Calculations on the reaction Ni(CH3N(CH3)CH2C(CH3)O)* → Ni* + CH3N(CH3)CH2C(CH3)O* on Ni-terminated δ-Ni2Si(100) (axes b < a < c) with r2SCAN+rVV10//rev-vdW-DF2 (remark: this method puts whole depositions too far uphill) yield a ΔE_rxn (species adsorbed separately) of 0.12 eV.